| crystal | case | method | remark | energy of adsorption, negative when adsorption is favorable [eV] |
|---|---|---|---|---|
| AlMe2Cl adsorbed on GaN(10-10), with one OH on each top Ga and one H on each top N | coverage 1.01 per nm², intact | HSE06-D3//r2SCAN+rVV10 | not checked against measurements; counts from the monomer, though the vapour can be largely dimers | -1.99 |
| HNMe2 adsorbed on α-cristobalite SiO2(101) with 2.4 OSiMe3 and 2.4 OH per nm² | coverage 0.61 per nm², intact | RPBE-D3//r2SCAN+rVV10 | not checked against measurements; distant slab atoms move, so it may depend on the cell's size; one of several forms of this termination | -0.65 |